Simulation summary

antifluorite CMg$_{2}$ | revM06 | calculated bandgap: 2.86 eV
A15 Nb$_{3}$Sn, +2% uniaxial strain along [111], other dimensions held | r2SCAN meta-GGA | mean nearest-neighbor separation: 2.749 Å | d$_{min}$(Nb–first shell): 2.670 Å | longest Nb bond length in the first coordination shell: 3.322 Å
O$_{2}$S$_{2}$SnSr$_{2}$ (C2/m) | DFT (PBEsol) | ε$_{s}$: 17.7
B2 LiPd, +3% biaxial strain in the (111) plane | DFT (PBEsol) | min. optical phonon freq. at Γ (imag. as negative): 351.5 1/cm
C$_{2}$PSiW$_{4}$ (P-6m2), on the lattice of Nb4SiC2P | AM05 | electronic DOS in a window of about ±0.2 eV centered on the Fermi energy: 0.551 states/eV per atom
HgMg$_{2}$S$_{4}$Zn (P3m1) | HISS | calculated direct gap E$_{g}$,dir: 2.612 eV
CaPt$_{2}$ScTa (I-4m2) | rSCAN | cell volume per atom: 21.6 Å^3/atom
Mg$_{3}$O$_{5}$Zn$_{2}$ (Immm) | DFT (PBEsol) (remark: without LO-TO splitting) | highest-frequency Γ mode without LO–TO splitting: 581 1/cm
CSn$_{3}$ (P6$_{3}$mc) | rev-vdW-DF2 | E$_{f}$: 0.59 eV per atom
Ag$_{3}$KSe$_{4}$Zr (P-43m), +0.8% uniaxial strain along [110] | PET-OMat-S (machine-learned potential) | energy relative to the unstrained structure: 0.092 meV/atom | σ (uniaxial, tension positive): 0.090 GPa
B$_{4}$Pd (R-3m) | HSE06 hybrid DFT | E$_{f}$: 0.07 eV per atom
Al$_{2}$Au$_{2}$SSe$_{3}$ (Pm) | HSE06+D3 | calculated bandgap: 2.45 eV
C$_{3}$HfN$_{3}$Zr$_{5}$ (P3m1) | r2SCAN meta-GGA | electronic DOS in a window of about ±0.4 eV centered on the Fermi energy: 0.237 states/eV per atom
CoLa$_{2}$MnSi$_{6}$ (Amm2), -2.25% biaxial strain in the (001) plane, other dimensions held | HSE06 hybrid DFT | calculated bandgap: 0.00 eV
H$_{4}$SeY$_{2}$ (R-3m) | HSEsol | elastic tensor component C$_{13}$: 32.04 GPa | elastic tensor component C$_{33}$: 192.1 GPa | elastic tensor component C$_{44}$: 52.56 GPa | Hill-averaged Poisson ratio: 0.206 | longitudinal acoustic velocity (polycrystalline average): 5.939 km s⁻¹ | v$_{t}$ (polycrystal): 3.612 km s⁻¹
Ag$_{2}$O$_{6}$PV (C2/m), +2% biaxial strain in the (010) plane, other dimensions held | HSE06 hybrid DFT | calculated direct gap E$_{g}$,dir: 3.437 eV
HfMgPd$_{2}$ (P6$_{3}$/mmc) | DFT-LDA | electronic DOS in a window of about ±0.2 eV centered on the Fermi energy: 0.583 states/eV per atom
S$_{4}$Se$_{2}$Ti$_{3}$ (P3m1), on the lattice of Hf3S4Se2 | rVV10 (remark: without LO-TO splitting) | highest-frequency Γ mode without LO–TO splitting: 296 1/cm
Fe2RuAl3 (P4/mmm) | SevenNet-l3i5 (machine-learned potential) (remark: without LO-TO splitting) | highest-frequency Γ mode without LO–TO splitting: 349 1/cm
Sc2ZnAl3 (P63/mmc) | DFT-LDA | cell volume per atom: 16.8 Å^3/atom
rhombohedral Al$_{4}$C$_{3}$ (R-3m), -1% biaxial strain in the (10-10) plane | DD-r²SCANH | calculated direct gap E$_{g}$,dir: 3.089 eV
Rh2ZnAl (Fm-3m), +2% uniaxial strain along [001], other dimensions held | DFT-LDA | electronic DOS in a window of about ±0.2 eV centered on the Fermi energy: 0.280 states/eV per atom | average Fermi velocity: 7.671 10⁵ m/s | energy relative to the unstrained structure: 5.430 meV/atom | σ (uniaxial, tension positive): 6.499 GPa
PdSi$_{2}$ (I4/mcm) | WC | electronic DOS in a window of about ±0.2 eV centered on the Fermi energy: 0.371 states/eV per atom
O$_{4}$Sn$_{3}$ (P2$_{1}$/c), -1% uniaxial strain along [001] | r²SCAN+rVV10 | energy relative to the unstrained structure: 0.496 meV/atom | σ (uniaxial, tension positive): -0.937 GPa